Computed values

* MoFe3Si2 (P4/mmm): vdW-DF-C09 atomic volume 11.1 A^3/atom
* Ga2AgAsS2 (I-4m2, no. 119), at 1 GPa: DFT (PBEsol) (remark: without LO-TO splitting) highest optical phonon frequency at Γ 343 cm⁻¹
* Mg2Cu3Sb (R-3m): hybrid DFT (HSE06) (remark: without LO-TO splitting) highest optical phonon frequency at Γ 261 cm⁻¹
* Ti2SrN3 (Immm, no. 71): HSE03 calculated VBM–CBM gap 0.00 eV
* YInTe2 (R3m, no. 160): DFT (PBEsol) (remark: without LO-TO splitting) highest optical phonon frequency at Γ 179 cm⁻¹
* Mg2HfIn (P4/mmm): DFT (r2SCAN) E_form -0.14 eV per atom
* Ag3Pt5 (R-3m, no. 166), on the lattice of Pt5Pd3: optB88-vdW density of states within about 0.2 eV of the Fermi energy 0.715 states/eV per atom
* K3ClBr2 (P-3m1, no. 164), at 1 GPa: DFT (r2SCAN) (remark: without LO-TO splitting) highest optical phonon frequency at Γ 180 cm⁻¹
* Al3MoY2 (R-3m, no. 166): AM05 density of states within about 0.2 eV of the Fermi energy 0.772 states/eV per atom
* ordered AlP0.8Sb0.2 (R3m, no. 160), +1% biaxial strain in the (0001) plane, other dimensions held: PET-OMAD-S (machine-learned potential) total energy per atom referenced to zero strain 2.407 meV per atom, avg. in-plane stress (+ = tension) 1.701 GPa
* Tl2SBr2Cl4 (I4/mmm, no. 139): DFT (LDA) Debye temperature from elastic constants 175.8 K
* Al2In3PSb4 (R3m, no. 160), +1% biaxial strain in the (0001) plane: DFT (PBEsol) atomic volume 30.9 A^3/atom
* CsNCO (R3m, no. 160): DFT (PBEsol) bulk elastic modulus 14 GPa
* Ti2Te (P6_3/mmc, no. 194): PET-OMAD-S (machine-learned potential) atomic volume 19.5 A^3/atom
* Ga4BP5 (R3m): PET-OMAD-S (machine-learned potential) atomic volume 18.3 A^3/atom
* AlCo4Nb (F-43m, no. 216), +1.5% uniaxial strain along [001]: hybrid DFT (HSE06) atomic volume 11.8 A^3/atom